r²SCAN+rVV10 gives the (110) surface plane of orthorhombic CoZrMg [Cmcm] (12.4-Å-thick slab) a surface energy of 1.87 J/m².